formula	system	theory	remark	core-level Zn 2p3/2 binding-energy shift (relative to the substrate's own line) [eV]
ZnO(0001) (wurtzite, hydroxylated, 5.6 bridging OH/nm²)	surface Zn atom (bonded to 4 O; 1.3 Å below the adsorbate-free surface's top heavy atom) beside intact adsorbed iPrOH, coverage 0.92 per nm²	HSE06 ΔSCF on r2SCAN+rVV10 geometries	the slab has an unscreened polarization field; the slab's own field lowers the top's lines by roughly 0.2 eV against the substrate's; at best metastable, as a reacted form is lower; a bond of the surface opens	0.74